[transition-state theory on HSE06-D3(BJ)//r2SCAN+rVV10] NH2- and H-passivated Si(100)-(2×1) with one of each on every dimer and the NH2 groups lined up on a single side of the row, reaction N-H* + HfCl4 → N-HfCl3* + HCl, supercell area 1.18 nm², p_gas = 10 Pa (remark: r2SCAN+rVV10 missed its lab check on sticking probabilities; with estimated vibrations): log10 of the rate constant of the reaction from the adsorbed state in s⁻¹ (250 °C) = 2.3
[transition-state theory on rev-vdW-DF2//r2SCAN+rVV10] clean Cu(111) surface, reaction HfCp(OMe)3 → Hf(C5H5)(OMe)2* + OMe* (HfCp(OMe)3 = (cyclopentadienyl)trimethoxohafnium) at a full inhibitor layer of butanethiol (bound by BuSH → C4H9S* + ½ H2; 6.1 per nm²), supercell area 1.48 nm², p_gas = 10 Pa (remark: not checked against measurements; a surface atom is drawn up, over an unknown barrier; from a constrained structure, not a true saddle; with estimated vibrations): log10 of the rate constant of the reaction from the adsorbed state in s⁻¹ (250 °C) = -27.8
[transition-state theory on optB88-vdW//r2SCAN+rVV10] OH-terminated amorphous HfO2 (6.7 OH nm⁻²), reaction O-H* + HfCl4 → O-HfCl3* + HCl at a full inhibitor layer of octylphosphonic acid (bound by OctPO3H2 + OH* → PC8H17O3* + H* + H2O; 5.0 per nm²), supercell area 1.19 nm², p_gas = 10 Pa (remark: not checked against measurements; a surface atom is drawn up, over an unknown barrier; from a constrained structure, not a true saddle; one patch of a glass that a learned potential made; the reference layer relaxed to a lower form; with estimated vibrations): log10 of the rate constant of the reaction from the adsorbed state in s⁻¹ (250 °C) = -41.4
[transition-state theory on rev-vdW-DF2//r2SCAN+rVV10] clean Ru(0001) surface, reaction CoCp2 → Co(C5H5)* + C5H5* (CoCp2 = bis(cyclopentadienyl)cobalt) at a full inhibitor layer of acetic acid (bound by AcOH → C2H3O2* + ½ H2; 7.6 per nm²), supercell area 1.57 nm², p_gas = 10 Pa (remark: not checked against measurements; an inhibitor lifts off the surface, over an unknown barrier; from a constrained structure, not a true saddle; includes a rearrangement of the surface; the inhibitors move aside, over an unknown barrier; with estimated vibrations): log10 of the rate constant of the reaction from the adsorbed state in s⁻¹ (250 °C) = -34.5
[transition-state theory on rev-vdW-DF2//r2SCAN+rVV10] clean Mo(110) surface, reaction Mo(CO)6 → Mo(CO)5* + CO* at a full inhibitor layer of trimethylamine (bound by NMe3 → C3H8N* + ½ H2; 3.3 per nm²), supercell area 1.54 nm², p_gas = 10 Pa (remark: not checked against measurements; from a constrained structure, not a true saddle; the rate leaves out the wait in a deeper state, so may be far too fast; the top may be a constrained point on the way into the layer; the top may be too high; with estimated vibrations): log10 of the rate constant of the reaction from the adsorbed state in s⁻¹ (250 °C) = 7.2, log10 of the reverse rate constant in s⁻¹ (250 °C) = -6.3, log10 of the reaction probability per collision (250 °C) = -6.1
[transition-state theory on rev-vdW-DF2//r2SCAN+rVV10] amorphous Si3N4 with 4.3 NH2 and 4.3 NH per nm², carrying the product of N-H* + Ru(cymene)(chd) → N-Ru(cymene)(chd·H)*, reaction Ru(cymene)(chd·H)* + H2 → RuH(cymene)(chd·H)* + H* (with that H on an atom that held the fragment), supercell area 1.16 nm², p_gas = 10 Pa (remark: not checked against measurements; a lower path may exist; its edge-sharing tetrahedra may be unusually reactive; one patch of a glass that a learned potential made; the reference surface relaxed to a lower form; the slab has a lower form; the surface rearranged as it relaxed; with estimated vibrations): log10 of the rate constant of the reaction from the adsorbed state in s⁻¹ (250 °C) = 1.3
[transition-state theory on rev-vdW-DF2//r2SCAN+rVV10] clean TiN (100) facet, reaction InMe3 → C3H8In* + H* (by C-H scission, on the surface's metal atoms; InMe3 = trimethylindium) at a full inhibitor layer of butanethiol (bound by BuSH → C4H9S* + ½ H2; 5.6 per nm²), less one molecule per cell,, supercell area 1.78 nm², p_gas = 10 Pa (remark: not checked against measurements; from a constrained structure, not a true saddle; its electronic state is in doubt; the reference layer relaxed to a lower form; with estimated vibrations): log10 of the rate constant of the reaction from the adsorbed state in s⁻¹ (250 °C) = -14.5
[transition-state theory on rev-vdW-DF2//r2SCAN+rVV10] clean W(110) surface, reaction [C4H9S]* + MoOCl4 → Cl* + [C4H9S]MoOCl3* at a full inhibitor layer of butanethiol (bound by BuSH → C4H9S* + ½ H2; 6.1 per nm²), supercell area 1.48 nm², p_gas = 10 Pa (remark: not checked against measurements; each molecule is taken to wait as the bound ion; from a constrained structure, not a true saddle; the adsorbed precursor is ionized, so this holds only at about one per cell; the top may be a constrained point on the way into the layer; with estimated vibrations): log10 of the rate constant of the reaction from the adsorbed state in s⁻¹ (400 °C) = -12.1
[transition-state theory on optB88-vdW//r2SCAN+rVV10] bare C54-TiSi2(001), reaction [C5H4N]* + HfCl4 → Cl* + [C5H4N]HfCl3* at a full inhibitor layer of pyridine (bound by pyridine → C5H4N* + H*; 3.8 per nm²), less one molecule per cell,, 1.57 nm² cell, gas at 10 Pa (remark: not checked against measurements; a lower path may exist; from a constrained structure, not a true saddle; the slab has a lower form; the top may be a constrained point on the way into the layer; with estimated vibrations): log10 of the rate constant of the reaction from the adsorbed state in s⁻¹ (250 °C) = -5.5
[transition-state theory on ωB97M-V//r2SCAN+rVV10] OH-terminated amorphous SiO2 (4.1 OH nm⁻²), reaction O-[C10H23Si]* + MoO2Cl2 → O-MoOCl2(O[C10H23Si])* at a full inhibitor layer of (dimethylamino)dimethyl(octyl)silane (bound by SiMe2(nOct)(NMe2) + H* → SiC10H23* + C2H7N; 2.8 per nm²), supercell area 1.45 nm², p_gas = 10 Pa (remark: not checked against measurements; an unconfirmed saddle; one patch of a glass that a learned potential made; the slab has a lower form; with estimated vibrations): log10 of the rate constant of the reaction from the adsorbed state in s⁻¹ (400 °C) = -3.2
[transition-state theory on ωB97M-V//r2SCAN+rVV10] OH-terminated amorphous Al2O3 (7.2 OH nm⁻²), reaction O-[C4H12NSi]* + MoO2(acac)2 → O-MoO(acac)2(O[C4H12NSi])* (MoO2(acac)2 = bis(acetylacetonato)dioxomolybdenum) at a full inhibitor layer of bis(dimethylamino)dimethylsilane (bound by SiMe2(NMe2)2 + H* → SiC4H12N* + C2H7N; 1.8 per nm²), supercell area 1.11 nm², p_gas = 10 Pa (remark: not checked against measurements; crowded by its periodic images; one patch of a glass that a learned potential made; the slab has a lower form; with estimated vibrations): log10 of the rate constant of the reaction from the adsorbed state in s⁻¹ (250 °C) = -17.1
[transition-state theory on HSE06-D3(BJ)//r2SCAN+rVV10] amorphous Ta2O5 with 4.7 OH/nm² after CpRu(CO)2Et reacts as O-H* + RuCpEt(CO)2 → O-Ru(C5H5)(CO)2* + C2H6, reaction Ru(C5H5)(CO)2* + H2 → RuH(CO)2* + CpH, supercell area 1.27 nm², p_gas = 10 Pa (remark: not checked against measurements; a higher saddle may lie on the way; one patch of a glass that a learned potential made; the slab has a lower form): log10 of the rate constant of the reaction from the adsorbed state in s⁻¹ (250 °C) = -1.9
[transition-state theory on optB88-vdW//r2SCAN+rVV10] Si0.5Ge0.5(100) with Si-OH and Ge-H on every dimer, zigzagging between the two sides of the row, reaction MoO2Cl2 → MoOCl2(H)* + O* (in which the surface's Si-Ge bond parts, with what it took from the surface in brackets, with further changes of bonds), supercell area 1.22 nm², p_gas = 10 Pa (remark: r2SCAN+rVV10 missed its lab check on sticking probabilities; a lower, reacted state exists; one random arrangement of the alloy; with estimated vibrations): log10 of the rate constant of the reaction from the adsorbed state in s⁻¹ (250 °C) = 4.6
[transition-state theory on rev-vdW-DF2//r2SCAN+rVV10] W native oxide, modeled as a-WO3 with 4.1 OH/nm², reaction Mo(MeCp)(CO)2(NO) → Mo(MeCp)(CO)(NO)* + CO (Mo(MeCp)(CO)2(NO) = dicarbonyl(methylcyclopentadienyl)(nitrosyl)molybdenum), supercell area 1.46 nm², p_gas = 10 Pa (remark: this method missed its lab check on sticking probabilities; a lower path may exist; one patch of a glass that a learned potential made; with estimated vibrations): log10 of the rate constant of the reaction from the adsorbed state in s⁻¹ (250 °C) = -0.2
[transition-state theory on optB88-vdW//r2SCAN+rVV10] Ru(cymene)(chd)-dosed a-TiO2, 4.1 OH/nm², i.e. O-H* + Ru(cymene)(chd) → O-Ru(cymene)(chd·H)*, reaction Ru(cymene)(chd·H)* + H2 → RuH(cymene)(chd·H)* + H* (with that H on an atom that held the fragment, and then RuC16H24 leaves to the gas), supercell area 1.46 nm², p_gas = 10 Pa (remark: not checked against measurements; a lower path may exist; one patch of a glass that a learned potential made): log10 of the rate constant of the reaction from the adsorbed state in s⁻¹ (250 °C) = 0.1
[transition-state theory on optB88-vdW//r2SCAN+rVV10] hydroxylated h-La2O3(0001) with 10.0 OH nm⁻², reaction O-H* + Ru(EtCp)2 → O-Ru(EtCp)* + EtCpH (Ru(EtCp)2 = bis(ethylcyclopentadienyl)ruthenium) at a full inhibitor layer of butanethiol (bound by BuSH + OH* → C4H9S* + H2O; 5.8 per nm²), less one molecule per cell,, supercell area 1.20 nm², p_gas = 10 Pa (remark: not checked against measurements; from a constrained structure, not a true saddle; the slab has a lower form; the surface has many forms, and lower ones may exist; with estimated vibrations): log10 of the rate constant of the reaction from the adsorbed state in s⁻¹ (250 °C) = -55.2
[transition-state theory on optB88-vdW//r2SCAN+rVV10] disordered RuO2 layer on Ru(0001), with 3.8 OH per nm² (a model of ruthenium's native oxide), reaction Ru(EtCp)2 → C14H17Ru* + H* (by C-H scission; Ru(EtCp)2 = bis(ethylcyclopentadienyl)ruthenium) at a full inhibitor layer of butylphosphonic acid (bound by BuPO3H2 + OH* → PC4H10O3* + H2O; 3.8 per nm²), supercell area 1.57 nm², p_gas = 10 Pa (remark: not checked against measurements; its electronic state is in doubt; one patch of a glass that a learned potential made; with estimated vibrations): log10 of the rate constant of the reaction from the adsorbed state in s⁻¹ (250 °C) = -11.4
[transition-state theory on rev-vdW-DF2//r2SCAN+rVV10] OH-terminated wz-CoO(0001), 5.7 bridge-bonded OH per nm², a model for cobalt's native oxide, reaction O-[C6H11]* + MoCl5 → O-MoCl4* + [C6H11]Cl* at a full inhibitor layer of 3-hexyne (bound by hexyne + H* → C6H11*; 2.8 per nm²), supercell area 1.40 nm², p_gas = 10 Pa (remark: not checked against measurements; a higher saddle may lie on the way; an unconfirmed saddle; other bonds change too; the adsorbed precursor is ionized, so this holds only at about one per cell; this method nearly closes the oxide's gap; with estimated vibrations): log10 of the rate constant of the reaction from the adsorbed state in s⁻¹ (400 °C) = -7.7
[transition-state theory on optB88-vdW//r2SCAN+rVV10] hydroxylated monoclinic ZrO2 (-111) surface with a bridging OH density of 4.5 nm⁻², reaction O-H* + Ru(EtCp)(NC4H4) → O-Ru(NC4H4)* + EtCpH (Ru(EtCp)(NC4H4) = (ethylcyclopentadienyl)(pyrrolyl)ruthenium), supercell area 1.33 nm², p_gas = 10 Pa (remark: r2SCAN+rVV10 missed its lab check on sticking probabilities; a higher saddle may lie on the way): log10 of the rate constant of the reaction from the adsorbed state in s⁻¹ (250 °C) = -3.2
[transition-state theory on HSE06-D3(BJ)//r2SCAN+rVV10] Ge(100)-(2×1), with one H on each dimer atom, reaction Ge-H* + MoF6 → Ge-MoF5* + HF, 1.28 nm² cell, gas at 10 Pa (remark: r2SCAN+rVV10 missed its lab check on sticking probabilities; an electron probably moves on adsorption; its electronic state is in doubt; the path was followed in a higher electronic state; with estimated vibrations): log10 of the rate constant of the reaction from the adsorbed state in s⁻¹ (250 °C) = -3.3